DFT results

CoSi2 (space group Fm-3m), platinum dopant on a silicon site (Pt_Si); r2SCAN (remark: not checked against measurements); formation energy relative to that of Pt's most stable site (extreme Co-rich limit, where a native defect costs no energy) 1.47 eV; formation energy relative to that of Pt's most stable site (extreme Si-rich limit, where a native defect costs no energy) 2.87 eV; formation energy relative to that of Pt's most stable site (chemical potentials midway between their two extremes) 2.17 eV
ZrSi2 (space group Cmcm), Pt on Si's site, the 4c Si site whose nearest neighbor is Si at 2.60 Å; r2SCAN (remark: not checked against measurements); formation energy relative to that of Pt's most stable site (extreme Zr-rich limit, where a native defect costs no energy) 0.00 eV; formation energy relative to that of Pt's most stable site (extreme Si-rich limit, where a native defect costs no energy) 0.79 eV; formation energy relative to that of Pt's most stable site (chemical potentials midway between their two extremes) 0.00 eV